Calculated properties

crystal, symmetry, functional, result
Ga2ScLa3, "Ibam, #72", DFT (r2SCAN), mean La Bader volume 28.3 Å³; mean Sc Bader volume 15.8 Å³; mean Ga Bader volume 36.5 Å³
HfTi3Bi2As2, P3m1, DFT (r2SCAN), mean Hf Bader volume 15.2 Å³; mean Ti Bader volume 11.4 Å³; mean Bi Bader volume 32.1 Å³; mean As Bader volume 25.4 Å³
BiPd4Mg, "C2/m, #12", DFT (r2SCAN), mean Mg Bader volume 5.5 Å³; mean Pd Bader volume 18.7 Å³; mean Bi Bader volume 20.7 Å³
RhMo4Ta5, "P4/mmm, #123", DFT (r2SCAN), mean Ta Bader volume 15.1 Å³; mean Mo Bader volume 17.6 Å³; mean Rh Bader volume 18.9 Å³
PdNiPb2O6, "R3, #146", r²SCAN+U, mean Pb Bader volume 16.8 Å³; mean Ni Bader volume 9.0 Å³; mean Pd Bader volume 11.1 Å³; mean O Bader volume 11.8 Å³
SnAuCu6, "P-6m2, #187", DFT (r2SCAN), mean Cu Bader volume 11.9 Å³; mean Au Bader volume 18.8 Å³; mean Sn Bader volume 17.5 Å³
PtBa2, "R-3m, #166", r²SCAN+rVV10, mean Ba Bader volume 44.8 Å³; mean Pt Bader volume 43.6 Å³
Rh2Ca3Sb3, "Cmcm, #63", DFT (r2SCAN), mean Ca Bader volume 14.5 Å³; mean Rh Bader volume 25.7 Å³; mean Sb Bader volume 32.0 Å³